GGA-PBE predicts that orthorhombic MgLiN (remark: doubtful: it includes the strain energy of another functional's geometry) has a formation energy of -0.6 eV per atom.

LDA gives Mg2GeSiN4 in Pc, #7 a formation energy of -1.3 eV per atom.

r2SCAN+rVV10 gives a 2D sheet of ordered Sb2S1.5Se1.5 (remark: doubtful: it includes the strain energy of another functional's geometry) a formation energy of -0.3 eV per atom.

PET-MAD-S 1.6 (machine-learned potential) predicts that Ag4Br3Cl in P-43m has a formation energy of -0.5 eV per atom.

GGA-PBEsol predicts that Ga3As2Sb in Imm2, #44 has a formation energy of -0.2 eV per atom.

GGA-PBE gives HfN in P63/mmc, #194 (remark: doubtful: it includes the strain energy of another functional's geometry) a formation energy of -1.7 eV per atom. When HfN (B1, Fm-3m) is measured, the formation enthalpy is -88.2 kcal/mol (298 K).

GGA-PBE gives Sr3CaHg2Sn2 in P-4m2 a formation energy of -0.7 eV per atom.

GGA-PBEsol gives NiCoMn2 in P4/mmm, #123 a formation energy of 0.0 eV per atom.